First-principles data

Q: What does PET-MAD-S 1.6 (machine-learned potential) give for In2Ga2As3Sb in Amm2 (on the lattice of In2Ga2P3Sb)?
A: The minimum optical phonon frequency ω_min at the Γ point (imaginary modes negative) is 31.30 cm-1.

Task: estimate the HSE06+D3(BJ) result for SiTe2 in Ibam.
Answer: volume per atom 31.1 Å3/atom

Q: What does PBEsol+D3(BJ) give for MgCdO2 in R3m (remark: without LO-TO splitting)?
A: The highest Γ-point phonon frequency is 578 cm-1.

Q: What does DFT-PBEsol give for AlNb4 in I4/m (on the lattice of AlW4)?
A: The minimum optical phonon frequency ω_min at the Γ point (imaginary modes negative) is 143.2 cm-1.

Q: What does DFT-HSE06 give for In4AlP3N2 in Cm (remark: doubtful: it includes the strain energy of another functional's geometry)?
A: The formation energy per atom is -0.20 eV per atom.

Task: estimate the DFT-HSE06 result for LaPdGa3 in I4mm.
Answer: volume per atom 20.1 Å3/atom

Q: What does DFT (LDA) give for HfPb2 in Cmcm?
A: The DOS within ~0.2 eV of EF is 0.390 states/eV per atom.

Task: estimate the DFT-r2SCAN result for BeAg2PbS4 in I-4.
Answer: calculated min. direct gap 0.437 eV

Q: What does DFT-r2SCAN give for ZnCdO2 in P4/mmm?
A: The mass per unit volume is 7.528 g cm⁻³, the average nearest-neighbor distance ⟨dNN⟩ is 2.258 angstrom, the mean bond length at the Zn site for 6-fold coordination is 2.262 angstrom and the mean bond length at the Cd site for 6-fold coordination is 2.262 angstrom.

Q: What does DFT-HSE06 give for Ta2MoCN2 in Ama2?
A: The formation energy per atom is -0.74 eV per atom.

Task: estimate the DFT-HSE06 result for YVO4 in Cmcm (remark: doubtful: it includes the strain energy of another functional's geometry).
Answer: ΔE relative to I41/amd 76.61 meV/atom

Q: What does HSE12s give for NbW6 in R-3m (remark: without LO-TO splitting)?
A: The highest Γ-point phonon frequency is 259 cm-1.

Q: What does DFT-r2SCAN give for HfPd6Zn in P4/mmm?
A: The formation energy per atom is -0.63 eV per atom.

Q: What does r2SCANh give for Sr2CaBN3 in P4/mmm?
A: The calculated min. direct gap is 1.771 eV.

Q: What does DFT-PBEsol give for PbRhCl6 in R-3m (remark: without LO-TO splitting)?
A: The highest Γ-point phonon frequency is 326 cm-1.

Task: estimate the DFT (LDA) result for Ni3In in P63/mmc (-0.8% uniaxial strain along [1-100]).
Answer: DOS within ~0.2 eV of EF 1.136 states/eV per atom, spin polarization near EF -40.29 % and maximum local spin moment 0.169 μB

Q: What does mBJ give for Al2CO in P-4m2 (under biaxial strain of +2% in the (001) plane)?
A: The calculated Eg is 2.44 eV.

Task: estimate the r2SCAN+rVV10 result for SnTi2Te6 in C2/m (remark: doubtful).
Answer: DOS within ~0.2 eV of EF 0.411 states/eV per atom

Q: What does r2SCAN+D3(BJ) give for Ba2SrZn3O6 in C2?
A: The hole effective mass (harmonic mean over directions) is 2.305 mₑ, the ω_max(Γ) of the simulation cell is 649.7 cm-1 and the mixing energy relative to BaZnO2 and SrZnO2 in the P3121 structure is 1.491 meV/atom.

Q: What does DFT-HSE06 give for ScZr4Al in Cmmm?
A: The minimum optical phonon frequency ω_min at the Γ point (imaginary modes negative) is 105.5 cm-1.

Q: What does mBEEF give for W3Cr5 in P4/mmm?
A: The formation energy per atom is 0.20 eV per atom.

Q: What does PET-OMat-S (machine-learned potential) give for half-Heusler HfPdSn in F-43m (-1.2% biaxial strain in the (111) plane)?
A: The energy difference ΔE with respect to the unstrained lattice is 4.218 meV/atom and the avg. in-plane stress (+ = tension) is -2.711 GPa.

Q: What does DFT-PBEsol give for NdFeSi3 in Fmm2 (remark: doubtful)?
A: The a is 5.709 angstrom.

Task: estimate the DFT-PBEsol result for HfPtCuZn in F-43m.
Answer: bulk modulus 171 GPa